Simulation summary

r2SCAN meta-GGA predicts that TiNiAgAl (F-43m) has a heat of formation of -0.17 eV atom⁻¹. SCAN+rVV10 gives Mo3Co4Sn2 (P-3m1) (+1.12% shear strain between [1-100] and [0001]) a magnetic moment per atom of 0.75 Bohr magnetons per atom. r2SCAN+D3(BJ) predicts that C3H12AlN (R3m) (+3.6% (11-20) biaxial strain, out-of-plane dimension fixed) has an average electron effective mass of 1.61 m0. DFT-LDA gives CCl3F3Si (C2/m) (at 1.5 GPa) a calculated min. direct gap of 5.955 eV.